bare In0.5Ga0.5As(110), etch step *InF + HF(g) → *InF-F + H (on 1 As) (HF splitting its H-F bond; once the site has reacted with 1 HF), 1.46 nm² cell
functional: HSE06-D3(BJ)//r²SCAN+rVV10
remark: its k-points omit Γ, so the gap may be too wide; the alloy is an ordered stand-in; the saddle covers only a later part of the step
calculated Eg of the thin slab at the TS, surface states included: 2.00 eV

amorphous InGaZnO_x (In/Ga/Zn molar ratio 4/2/3), O atom (bonded to 2 In and 1 Ga; 3.41 Å from the defect) at an O vacancy (charge +2; the missing O was bonded to 2 In, 1 Ga and 1 Zn; nearest metals In at 2.1 Å, Zn at 2.3 Å, Ga at 2.5 Å, In at 2.7 Å and In at 3.4 Å)
functional: HSE06 on r²SCAN geometries
remark: such values missed their lab check; a learned potential made the glass
NQCC C_Q for ¹⁷O: 3.69 MHz

HfO2 (Pca21), W_Hf, charge -1, spin 3/2, about C1 symmetry, nucleus: W with 6 O at 2.07 to 2.23 Å, part of the defect and with the most spin
functional: PBEsol on HSE06 geometries
remark: transition-metal guests' couplings missed their lab check; the electron may be partly the host's own; the orbital term is left out, and may be large; the isotropic part lacks core polarization
b(¹⁸³W) (hyperfine tensor with A∥ = a + 2b): -3.27 MHz

Ag diffusion along the coincidence interface of Cu(111) with N-terminated wurtzite AlN(000-1), matched at 13:9 surface cells, rotated by 13.9°, AlN strained by -2.2% and -2.2%
functional: RPBE
remark: the same calculation in r2SCAN missed its lab check; an idealized interface; the cell's two interfaces act on each other across the thin layer
relative energy of substitutional Ag, referenced to the most stable Ag state there: 0.00 eV
excess energy of the Ag_Cu–V_Cu defect complex over the most favorable Ag state there: 0.13 eV
ΔE_int for Ag (interstitial or interstitialcy, relative to the most stable Ag state there): 0.14 eV

hydroxylated α-Al2O3(0001), with 15.3 bridging OH per nm², band of the O-H stretch of weakly hydrogen-bonded OH bonded to two Al (the higher in wavenumber of 2 such; one mode per cell) at the reacting site before the step O-SiMe3* + ZnEt2 → O-ZnEt* + SiMe3Et (earlier: SiMe3(NMe2) binds at O-H and loses NMe2 as HNMe2), 1.4 nm² cell
functional: PBEsol
mean internuclear distance r of the bonds taking part in the stretch: 0.967 Å

hydrogenated amorphous silicon carbonitride (SiCN:H) with 21% H (modelled as Si46N32C26H28), one CH4 molecule, at one cell's bottleneck, in a ring of 10 Si, 6 C and 4 N atoms, centred 1.82 Å from the nearest atom of the undisturbed glass, closest contact H to H 1.73 Å, at the transition state
functional: r²SCAN+rVV10
remark: the glass is a bond-switching model; for the intact gas, which may also react with the glass
highest harmonic normal-mode frequency of the gas species with the glass network fixed: 3210 1/cm
2nd highest harmonic normal-mode frequency of the gas species with the glass network fixed: 3180 1/cm
3rd highest guest harmonic frequency in the frozen-host approximation: 3120 1/cm
harmonic wavenumber ν̃ of the 4th highest guest mode in a rigid glass matrix: 3010 1/cm
harmonic wavenumber ν̃ of the 5th highest guest mode in a rigid glass matrix: 1560 1/cm
harmonic wavenumber ν̃ of the 6th highest guest mode in a rigid glass matrix: 1540 1/cm

elementary step MoF5* → MoF4* + F* on the F-precovered (14.8 per nm²) Si-terminated Mo3Si(110) surface, 1.35 nm² of surface per periodic cell
functional: harmonic transition-state theory on optB88-vdW//rev-vdW-DF2
remark: the same calculation in rev-vdW-DF2 missed its lab check on clean surfaces' barriers; the layer has a lower arrangement that the search missed; the surface itself rearranges; the layer rearranges into a higher form than its reference, and a lower one may exist; may include a further rebuilding of the surface; only an estimate, as no saddle converged; may be too fast, as any rise to the separated fragments isn't counted
log10(reaction probability per collision from the gas) at 300 °C, site blocking by the layer ignored: -12.6

wurtzite GaN (P63mc), Li_Ga–S_N pair, total magnetic moment 1 μB for q = 0 and 0 μB for q = -1
functional: HISS
ΔQ in the one-dimensional configuration coordinate diagram (0/-1): 1.91 amu^½ Å
maximum atomic displacement between charge states 0 and -1: 0.18 Å